compound & symmetry & system & functional & remark & result \\
\hline
an adatom of Cl on free-standing monolayer WSe2 (2H) under 2% biaxial compression & - & - & rev-vdW-DF2 & its spin or shape changed in this method; such values missed their lab check & ε(+/0) − E$_v$ -0.52 eV; donor ionization energy (+/0) 2.07 eV; absolute (+1/0) transition level (vacuum level = 0) -5.76 eV; acceptor ionization energy (0/-) 0.50 eV; E$_c$ − ε(0/-) 1.05 eV; absolute (0/-1) transition level (vacuum level = 0) -4.74 eV \\
ordered Ga$_{0.875}$Al$_{0.125}$As & No. 216 & iron atom occupying an aluminum lattice site (Fe$_\text{Al}$), ordered alloy & DD-RSH-CAM & spin-orbit coupling matters here, and is left out; less sure for a partly filled d or f shell; this method missed its lab check & acceptor ionization energy (0/-) 0.42 eV; E$_c$ − ε(0/-) 1.29 eV \\
β-gallium(III) oxide & - & palladium atom occupying a gallium lattice site (Pd$_\text{Ga}$), 6-coordinate Ga site, mean Ga–O bond length 2.00 Å, spin-only moments 0 μB (charge +1) and 1 μB (charge 0) & DFT-r2SCAN & this method missed its lab check & ε(+/0) − E$_v$ 1.76 eV; donor ionization energy (+/0) 1.26 eV \\
4H-silicon carbide & No. 186 & carbon–sulfur complex (C$_\text{i}$–S$_\text{C}$), hexagonal C site, spin moment 1 μB in charge state +1 and 0 μB in charge state 0, metastable in charge state 0 & HISS & this method missed its lab check & ε(+/0) − E$_v$ 2.02 eV; donor ionization energy (+/0) 1.66 eV \\
beta-silicon nitride & No. 176 & vacancy–carbon complex (Vac$_\text{N}$–C$_\text{N}$), on N bonded to 3 Si at 1.74 Å on average and N bonded to 3 Si at 1.74 Å on average, magnetization 1 μB per cell at charge -1 and 0 μB per cell at charge -2, not the lowest-energy form at charge -1 & HISS & the pair isn't bound at some charges; this method missed its lab check & ε(-/2-) − E$_v$ 4.16 eV; E$_c$ − ε(-/2-) 2.46 eV \\
alpha-quartz germania & - & lithium atom occupying a germanium lattice site (Li$_\text{Ge}$) & DD-RSH-CAM & the host's gap may be too wide & ε(2+/0) − E$_v$ 4.11 eV; E$_c$ − ε(2+/0) 4.27 eV; acceptor ionization energy (0/-) 4.82 eV; E$_c$ − ε(0/-) 3.56 eV; ε(-/2-) − E$_v$ 5.51 eV; E$_c$ − ε(-/2-) 2.87 eV \\
rhombohedral BTO & - & silver atom occupying a titanium lattice site (Ag$_\text{Ti}$) & DD-RSH-CAM & less sure for a partly filled d or f shell; a charge may not be stable & acceptor ionization energy (0/-) 1.09 eV; E$_c$ − ε(0/-) 4.10 eV \\
hexagonal gallium nitride & - & vacancy–phosphorus complex (Vac$_\text{N}$–P$_\text{N}$), total spin moment of 0 μB in the +1 charge state and 1 μB in the 0 charge state, with a metastable structure in the +1 charge state & DFT-HSE06 & - & ε(+/0) − E$_v$ 2.69 eV; donor ionization energy (+/0) 0.52 eV \\
rhombohedral perovskite LAO & - & molybdenum atom occupying an aluminum lattice site (Mo$_\text{Al}$) & DFT-HSE06 & less sure for a partly filled d or f shell; r2SCAN misplaces the host's 4f levels; the host's gap may be too narrow & acceptor ionization energy (0/-) 5.24 eV; E$_c$ − ε(0/-) 0.24 eV \\
rutile tin dioxide & - & magnesium atom occupying a tin lattice site (Mg$_\text{Sn}$), spin state with total moment 3 μB for defect charge +1 and 2 μB for defect charge 0 & HISS & the same atoms are lower as another defect; the spin is unsure; this method missed its lab check & ε(+/0) − E$_v$ 1.11 eV; donor ionization energy (+/0) 2.94 eV \\
monoclinic hafnia & No. 14 & lanthanum–carbon complex (La$_\text{Hf}$–C$_\text{O}$), O sublattice position coordinated by 4 Hf atoms, mean separation 2.20 Å, total spin magnetization 1 μB (charge state -2), 0 μB (charge state -3), metastable state of the -3 defect & DD-r2SCAN & the pair isn't bound at some charges & ε(2-/3-) − E$_v$ 4.51 eV; E$_c$ − ε(2-/3-) 2.07 eV \\
an adatom of F on free-standing monolayer MoS2 (2H) under 2% biaxial tension & - & - & r2SCAN+rVV10+SOC & such values missed their lab check & ε(+/0) − E$_v$ 0.48 eV; donor ionization energy (+/0) 0.81 eV; absolute (+1/0) transition level (vacuum level = 0) -5.53 eV; acceptor ionization energy (0/-) 1.02 eV; E$_c$ − ε(0/-) 0.27 eV; absolute (0/-1) transition level (vacuum level = 0) -4.99 eV \\